Calculated properties

| crystal | space group | case | theory | remark | result | observed |
|---|---|---|---|---|---|---|
| (001)-oriented CrAsSe surface | P2_13, No. 198 | 12.1-Å-thick slab | mBEEF | - | magnetic moment 1.00 μB per atom | - |
| HfZrSSe3 | Cm | sheet, 2 layers | rev-vdW-DF2 | - | EA 5.40 eV | - |
| ordered Hf0.5Zr0.5STe | Cm, No. 8 | atomically thin sheet, 1L | LDA | - | average DOS within approximately ±0.2 eV of the Fermi level 0.155 states/eV per atom | - |
| ZrTeS4 | - | neutral tellurium-on-zirconium antisite defect in a sheet, periodic cell with 36 atoms | r²SCAN | - | computed largest gap near EF 1.488 eV; computed energy separation between the highest filled and lowest empty states 1.488 eV | - |
| GaAl5P6 | R3, No. 146 | neutral phosphorus-site vacancy (site 2 of 4), periodic cell with 48 atoms | HSE | - | average outward relaxation of the first-neighbor shell around the defect -0.186 Å; largest displacement of a host atom 0.260 Å | - |
| ordered HgS0.25Se0.25Te0.5 | I-42m, No. 121 | neutral mercury-site vacancy, periodic cell with 32 atoms | HSE | - | computed energy separation between the highest filled and lowest empty states 0.000 eV | - |
| Sc3TiN4 | Cmmm, No. 65 | neutral scandium-site vacancy (site 2 of 2), periodic cell with 32 atoms | HISS | - | average DOS within approximately ±0.4 eV of the Fermi level 0.076 states/eV per atom | - |
| Pb2BaBN3 | P4/mmm, No. 123 | - | WC | - | cell volume per atom 18.6 Å3/atom | - |
| (100)-oriented BaCaCdAsBi surface | Cmc2_1, No. 36 | 6.8-Å-thick slab | PET-OMAD-S (machine-learned potential) | - | surface energy γ 0.67 J m-2 | - |
| β-Be3N2 | - | - | SCAN+rVV10 | doubtful: it includes the strain energy of another functional's geometry | formation energy from the elements -1.29 eV/atom | formation enthalpy -136.5 kcal/mol (β, hexagonal, 298 K) |
| (001)-oriented TiBi4 surface | C2/c, No. 15 | 4.5-Å-thick slab | r²SCAN | - | average distance from each atom to its closest neighbor 2.823 Å; slab thickness between the outermost nuclei 3.469 Å; smallest interatomic separation 2.485 Å | - |
| Cs2KInBr4 | I4/mmm, No. 139 | - | r2SCAN-L | - | directional harmonic mean hole mass ⟨1/mh*⟩⁻¹ 0.667 m_e | - |
| YScMn2CSi2 | Cm | (010) surface, 5.5 Å film | HSE | - | magnetic moment 1.01 μB per atom | - |
| Fe4Pt3Ni2 | C2/m, No. 12 | - | r²SCAN | - | magnetic moment 1.61 μB per atom | - |
| (111)-oriented CoPt3 surface | Pm-3m, No. 221 | 6.6-Å-thick slab | MEAM (force field) | - | surface energy γ 1.87 J m-2 | - |
| (10-10)-oriented Rh3Sn surface | P6_3/mmc, No. 194 | 9.6-Å-thick slab | HSE | - | computed electronic band gap 0.00 eV | - |
| (0001)-oriented TiZn6 surface | R-3m, No. 166 | 13.8-Å-thick slab | GGA-PBEsol | - | average DOS within approximately ±0.2 eV of the Fermi level 0.495 states/eV per atom | - |
| ordered W0.5Mo4.5Ge2Si | P1, No. 1 | tin substituting for silicon (next to 10 Mo), substitution level 1/4 | v2-sregTM | - | average DOS within approximately ±0.4 eV of the Fermi level 0.652 states/eV per atom | - |
| Hf2TiPt2NiAl3 | Amm2, No. 38 | - | HSE | - | incompressibility 168 GPa | - |
| (0001)-oriented MnFe3 surface | P6_3/mmc, No. 194 | 7.8-Å-thick slab | HSE | - | WF 4.71 eV | - |
| Ag2CdSiSSe3 | Cm, No. 8 | copper substituting for cadmium, substitution level 1/4 | GGA-PBEsol | doubtful | M_tot per cell 0.432 Bohr magnetons; maximum spin magnetic moment on a single atom 0.098 Bohr magnetons | - |
| As2Te3 | - | Cl substituting for Te (3-fold site) in a sheet, 4.76% Cl | HSE | doubtful | WF 4.32 eV | - |
| Mn8N | Fm-3m | P substituting for N, 1 in 4 | r²SCAN | doubtful: the cells may be in different spin or electronic states, so their differences needn't come from the stated change | average DOS within approximately ±0.4 eV of the Fermi level 0.611 states/eV per atom; electron spin polarization in an energy window around EF 16.58 %; M_tot per cell 17.38 Bohr magnetons; maximum spin magnetic moment on a single atom 3.843 Bohr magnetons | - |
| beta-NiAl | - | - | HISS | - | average DOS within approximately ±0.4 eV of the Fermi level 0.295 states/eV per atom | - |
| ordered InP0.875As0.125 | Pmmm, No. 47 | neutral lithium at an interstitial site, periodic cell with 32 atoms | r²SCAN | - | largest displacement of a host atom 0.235 Å | - |
| LaInO | P4/nmm, No. 129 | - | r²SCAN | - | cell parameter a 4.085 Å; lattice constant c 8.570 Å; volumetric mass density 6.265 g/cm³; average distance from each atom to its closest neighbor 2.635 Å; average distance from In to its 4 nearest neighbors 3.171 Å | - |
| SnS2 | I4_1/amd, No. 141 | - | GGA-PBEsol | - | cell parameter a 7.326 Å; lattice constant c 10.34 Å | - |
| (101)-oriented SrNi4In2 surface | I4/mcm, No. 140 | 5.5-Å-thick slab | r²SCAN | - | average distance from each atom to its closest neighbor 2.491 Å; slab thickness between the outermost nuclei 4.695 Å; smallest interatomic separation 2.252 Å | - |
| Ra2ZrO4 | I4/mmm, No. 139 | neutral radium-site vacancy, periodic cell with 35 atoms | r²SCAN | - | average outward relaxation of the first-neighbor shell around the defect 0.163 Å; largest displacement of a host atom 0.261 Å | - |
| (110)-oriented NbW4 surface | C2/m, No. 12 | 8.5-Å-thick slab | GGA-PBEsol | - | computed electronic band gap 0.00 eV | - |
| PuCu2Si2 | I4/mmm | - | r²SCAN | not the ground state | average DOS within approximately ±0.4 eV of the Fermi level 0.635 states/eV per atom; electron spin polarization in an energy window around EF 60.50 %; maximum spin magnetic moment on a single atom 4.798 Bohr magnetons | - |
| VRh2 | Pnma | (100) surface, 10.3 Å film | r2SCAN+SOC | - | WF 4.40 eV | - |